crystal, symmetry, system, method, mean outward shift of the defect site's first shell of neighbours [Å], largest shift of a host atom [Å]
orthorhombic TaMoCo5Al, "Amm2, orthorhombic", "Al_Co^{0} defect (site 3 of 3), 32-atom cell", r²SCAN, 0.041, 0.163
orthorhombic Gd3AlO6, "Cmc2_1, orthorhombic", "Vac_Gd^{0} defect (site 2 of 2), 40-atom cell", PBEsol, 0.188, 0.235
monoclinic ordered In0.5Ga0.5S0.5Te0.5, "Pm, monoclinic", "Vac_In^{0} defect (next to 1 In and 3 Te), 32-atom cell", PBEsol, -0.154, 0.494
tetragonal Y2Pt4Al3Ge, "P-4m2, tetragonal", "Vac_Y^{0} defect, 30-atom cell", r²SCAN, -0.012, 0.087
Ti4RhBi2, C2/c, "neutral Ti vacancy, 28-atom cell", r²SCAN, -0.032, 0.132
trigonal Cd2HgSeTe2, "P3m1, trigonal", "Vac_Cd^{0} defect (next to 4 Se), 36-atom cell", r²SCAN, -0.011, 0.199
trigonal Sn2AsTe, "P-3m1, trigonal", "Vac_Sn^{0} defect (next to 6 As), 36-atom cell", r²SCAN, 0.087, 0.129
hexagonal BaPd6Si4, "P-6m2, hexagonal", "Vac_Si^{0} defect (9-fold site), 33-atom cell", r²SCAN, 0.022, 0.041